1. CaScSe2(11-20) surface in No. 166, 3.9 Å film: r2SCAN meta-GGA γ_surf 0.80 J m-2
2. Ba2PtSi in No. 38, point defect Al_Si, 1 in 8: r2SCAN meta-GGA density of electronic states g(E) within roughly 0.4 eV on either side of the Fermi level 0.603 states/eV per atom
3. SrRhCoSi2 in I-4m2: r2SCAN+rVV10 density of electronic states g(E) within roughly 0.4 eV on either side of the Fermi level 0.385 states/eV per atom
4. Y2PdAs2 in P63mc, (10-10) surface, 7.4 Å film: DFT (PBEsol) electron work function 3.55 eV
5. BaLaZn2Si2 in No. 164: r2SCAN meta-GGA length of lattice vector a 4.271 angstrom, lattice parameter c 9.346 angstrom
6. BaSrLa2CoTe2O12 in R3: HSE06 hybrid DFT Hill shear modulus 53.05 GPa, VRH Young's modulus 136.8 GPa, highest spin magnetic moment among all atomic sites 2.707 Bohr magnetons, mixing enthalpy with respect to R-3 Ba2La2CoTe2O12 and R-3 Sr2La2CoTe2O12 2.536 meV/atom, Poisson's ratio from the Hill-averaged bulk and shear moduli 0.289, longitudinal wave velocity of the polycrystalline aggregate 5.228 km/s
7. Sr2PdAuIn4(0 1 0) surface in No. 38, 6.8 Å film: r2SCAN+SOC electron work function 3.39 eV
8. Ru7Rh5 in No. 156, point defect Fe_Rh (site 4 of 5), 6.67% Fe: HISS highest spin magnetic moment among all atomic sites 3.748 Bohr magnetons
9. Nb3GaC in No. 63, neutral point defect V_Ga, 30-atom cell, from the pure elements: PET-OMat-S (machine-learned potential) defect formation enthalpy ΔHf 2.73 eV
10. ferroelectric lithium metatantalate in No. 161, point defect P_O, 1 in 24: DFT (PBEsol) theoretical occupied-unoccupied gap 0.459 eV
11. InGa7Sb8 in No. 42: DFT (PBEsol) formation energy per atom -0.11 eV/atom
12. Yb7Au3 in No. 186, neutral point defect Yb_i, 40-atom cell, Au-rich: r2SCAN+rVV10 (remark: doubtful: it includes the strain energy of another functional's geometry) defect formation enthalpy ΔHf 2.58 eV
13. TiIn2(0 1 0) surface in No. 65, 13.1 Å film: DFT (PBEsol) density of electronic states g(E) within roughly 0.2 eV on either side of the Fermi level 0.517 states/eV per atom
14. LiMgBN2 in I-4m2, (100) surface, 3.8 Å film: r2SCAN meta-GGA VBM depth below vacuum 4.89 eV
15. dimagnesium silicate in No. 36, point defect Cu_Mg (4-fold site), 1 in 20: HISS theoretical largest gap near EF 5.139 eV, theoretical occupied-unoccupied gap 5.139 eV, cell spin magnetic moment 1 Bohr magnetons, highest spin magnetic moment among all atomic sites 0.770 Bohr magnetons; vs experimental value: undoped Mg2SiO4 (forsterite, Pnma): band gap = 8.8 eV
16. HfPdAu2(0 0 1) surface in No. 59, 15.0 Å film: HSE06 hybrid DFT theoretical band gap 0.00 eV